{"compound": "InV4C2As", "space_group": "P-6m2", "method": "GGA-PBEsol", "lowest zone-center optical phonon frequency (negative if imaginary) [1/cm]": 79.51, "phonon-limited in-plane resistivity ρab at 300 K [uOhm cm]": 25.86, "c-axis ρe-ph at 300 K [uOhm cm]": 67.55, "electron-phonon coupling strength λ": 0.350, "electronic mean free path at T = 300 K [nm]": 4.820}
{"compound": "ScAg2F5", "space_group": "Immm", "system": "P = 6 GPa", "method": "GGA-PBEsol", "lowest zone-center optical phonon frequency (negative if imaginary) [1/cm]": 74.51, "direction-averaged optical dielectric constant": 3.320, "mean long-wavelength refractive index": 1.822}
{"compound": "Nb2SbAu9", "space_group": "P-3m1", "method": "r²SCAN", "remark": "doubtful: a missing or small moment may come from starting with too little spin, or none", "lowest zone-center optical phonon frequency (negative if imaginary) [1/cm]": -26.56}
{"compound": "Ni4Mg2AsP3", "space_group": "Amm2", "method": "r²SCAN", "lowest zone-center optical phonon frequency (negative if imaginary) [1/cm]": 79.55}
{"compound": "Mg3Sr2O5", "space_group": "Immm", "system": "+0.8% [001] uniaxial strain", "method": "HISS", "lowest zone-center optical phonon frequency (negative if imaginary) [1/cm]": -90.65}
{"compound": "thoreaulite (Ta2SnO6)", "method": "PET-OMAD-S (machine-learned potential)", "lowest zone-center optical phonon frequency (negative if imaginary) [1/cm]": 61.53}
{"compound": "Zn4S3Se", "space_group": "P3m1", "method": "GGA-PBEsol", "lowest zone-center optical phonon frequency (negative if imaginary) [1/cm]": 45.86, "average κL at 300 K [W/(m K)]": 18.27, "κph(300 K) perpendicular to the c axis [W/(m K)]": 19.64, "c-axis phonon thermal conductivity κph at T = 300 K [W/(m K)]": 15.55, "lattice thermal conductivity (κxx + κyy + κzz)/3 at 300 K with one isotope per element [W/(m K)]": 19.32}
{"compound": "SnRhTiLi", "space_group": "F-43m", "method": "PET-OMAD-S (machine-learned potential)", "lowest zone-center optical phonon frequency (negative if imaginary) [1/cm]": 180.0, "average κL at 300 K [W/(m K)]": 8.903, "lattice thermal conductivity (κxx + κyy + κzz)/3 at 300 K with one isotope per element [W/(m K)]": 9.108}
{"compound": "CuCN", "space_group": "P6mm", "system": "keeping the AuCN lattice", "method": "rVV10", "lowest zone-center optical phonon frequency (negative if imaginary) [1/cm]": 228.2}
{"compound": "Al3In2As5", "space_group": "I-4m2", "method": "GGA-PBEsol", "lowest zone-center optical phonon frequency (negative if imaginary) [1/cm]": 46.70}
{"compound": "YBaS2F", "space_group": "P4/mmm", "method": "GGA-PBEsol", "lowest zone-center optical phonon frequency (negative if imaginary) [1/cm]": 28.96, "direction-averaged optical dielectric constant": 5.139, "mean long-wavelength refractive index": 2.267, "birefringence n∥ − n⊥ relative to the optic axis": -0.302}
{"compound": "HfBa2S4", "space_group": "I4/mmm", "system": "-2.25% biaxial strain in (001), no Poisson relaxation", "method": "GGA-PBEsol", "lowest zone-center optical phonon frequency (negative if imaginary) [1/cm]": -35.16}
{"compound": "Ga2V3HfN2", "space_group": "P3m1", "method": "GGA-PBEsol", "lowest zone-center optical phonon frequency (negative if imaginary) [1/cm]": 84.28, "phonon-limited in-plane resistivity ρab at 300 K [uOhm cm]": 36.89, "c-axis ρe-ph at 300 K [uOhm cm]": 230.4, "electron-phonon coupling strength λ": 0.594, "electronic mean free path at T = 300 K [nm]": 2.608}
{"compound": "AuNi4", "space_group": "C2/m", "method": "HSE", "remark": "doubtful: the run may have ended in a false, metastable or unconverged electronic or spin state", "lowest zone-center optical phonon frequency (negative if imaginary) [1/cm]": -153.7}
{"compound": "cinnabar (HgS)", "space_group": "P3221", "system": "(11-20) plane strained biaxially by -1.6%", "method": "PBEsol+D3", "lowest zone-center optical phonon frequency (negative if imaginary) [1/cm]": 47.95}
{"compound": "CoAu2Sr2O2S2", "space_group": "I4/mmm", "method": "GGA-PBEsol", "lowest zone-center optical phonon frequency (negative if imaginary) [1/cm]": -68.18}
{"compound": "BNbO4", "space_group": "F-43m", "system": "-1% biaxial strain in the (001) plane", "method": "r²SCAN", "lowest zone-center optical phonon frequency (negative if imaginary) [1/cm]": -65.08, "direction-averaged optical dielectric constant": 2.697, "mean long-wavelength refractive index": 1.642, "birefringence n∥ − n⊥ relative to the optic axis": 0.017}
{"compound": "CdMg2Zn2Se5", "space_group": "R3m", "method": "r²SCAN", "lowest zone-center optical phonon frequency (negative if imaginary) [1/cm]": 27.25}
{"compound": "In4P2AsSb", "space_group": "P3m1", "system": "-2% biaxial strain in the (0001) plane", "method": "PET-OMAD-S (machine-learned potential)", "lowest zone-center optical phonon frequency (negative if imaginary) [1/cm]": 30.59}
{"compound": "AlInTiHf", "space_group": "P4mm", "method": "HSE", "lowest zone-center optical phonon frequency (negative if imaginary) [1/cm]": 94.39}
{"compound": "ScNaCs2H6", "space_group": "Fm-3m", "method": "r2SCAN+D3(BJ)", "lowest zone-center optical phonon frequency (negative if imaginary) [1/cm]": 72.55, "direction-averaged optical dielectric constant": 3.316, "mean long-wavelength refractive index": 1.821, "birefringence n∥ − n⊥ relative to the optic axis": 0.000}
{"compound": "CdCu2SiS2Te2", "space_group": "Fmm2", "system": "P = 2 GPa", "method": "MACE-MPA-0 (machine-learned potential)", "lowest zone-center optical phonon frequency (negative if imaginary) [1/cm]": 43.70}
{"compound": "Sr2LaYAg2Se6", "space_group": "Cm", "system": "on the lattice of Sr2YLuAg2Se6", "method": "r²SCAN", "lowest zone-center optical phonon frequency (negative if imaginary) [1/cm]": 20.32}
{"compound": "black P", "space_group": "Cmce", "system": "sheared by +4.5% between the [100] and [001] axes", "method": "optPBE-vdW", "lowest zone-center optical phonon frequency (negative if imaginary) [1/cm]": 131.9}